Computed values

1. beta-N4Si3, Si vacancy (V_Si), charge -2, on the N site with 3 Si at 1.73 Å, atom: N with 2 Si at 1.62 to 1.63 Å, 1.9 Å from the defect: HSE06 ΔSCF on r2SCAN geometries (remark: such values missed their lab check) N 1s binding energy shift with respect to the corresponding site in the pristine bulk -3.61 eV, N 1s XPS chemical shift vs. the mean of all nitrogen sites in the defect-free crystal -3.51 eV
2. α-cristobalite SiO2(101) with 4.9 F per nm², etch step (*O)3SiF + CH3F(g) → (*O)2SiF2 + *OCH3 (CH3F breaking the Si-O back bond), 1.63 nm² cell: transition-state theory on HSE06-D3(BJ)//r2SCAN+rVV10 with a CCSD(T) cluster correction (remark: r2SCAN+rVV10 missed its lab check on barriers) decadic logarithm of the barrier-crossing frequency per vacant site in s⁻¹ from the gas at 1 Torr and 25 °C -44.0, decadic logarithm of the barrier-crossing frequency per vacant site in s⁻¹ from the gas at 1 Torr and 250 °C -23.9, decadic logarithm of the barrier-crossing frequency per vacant site in s⁻¹ from the gas at 1 Torr and 600 °C -13.0, base-10 logarithm of the first-order rate constant in s⁻¹ for reaction of the adsorbed reactant at 25 °C -37.7, base-10 logarithm of the first-order rate constant in s⁻¹ for reaction of the adsorbed reactant at 250 °C -16.5